Computed values

| Crystal | Space group | Functional | Result |
|---|---|---|---|
| Li2AgSb | F-43m | r2SCAN meta-GGA | electron Frohlich coupling 0.175; electron polaron binding 4.8 meV; electron polaron mass 0.073 m_e; hole Frohlich coupling 0.339; hole polaron binding 9.3 meV; hole polaron mass 0.24 m_e |
| rock-salt YBi | Fm-3m | PBEsol with spin–orbit coupling | superconducting temperature at other mu star (0.10) 0.00 K; superconducting temperature at other mu star (0.16) 0.00 K |